crystal; symmetry; case; method; calculated band gap Eg [eV]; experiment
ZnCd3Ta2N6; C2/m, #12; -; r²SCAN; 1.4; -
HfB (1 0 0); Cmcm, #63; thickness t = 10.5 Å; HSEsol; 0.0; bulk HfB (cubic, Fm-3m): band gap = 0 eV (a metal, no gap)
Mg4Pt2PdAg; R-3m; (11-20) surface, 9.0 Å film; r²SCAN; 0.0; -
Sn4GeSSe9; Cm; -; HSE06+D3(BJ); 1.0; -